First-principles data

Calculations on MgAlInSnO6 [R3, #146] with rSCAN (remark: doubtful: it includes the strain energy of another functional's geometry) yield an energy relative to the composition-weighted average of MgIn2SnO6 and MgAl2SnO6 in their R3 forms of 12.50 meV per atom.